Simulation summary

## NiAu2O4 (I4_1/a), +0.5% equibiaxial strain in (001)
GGA-PBE results
ε⊥ (normal to the (001) plane): -0.482 %

## Sr2BiAsO6 (I4/m), -4.5% biaxial strain in the (001) plane
GGA-PBE results
ε⊥ (normal to the (001) plane): 3.626 %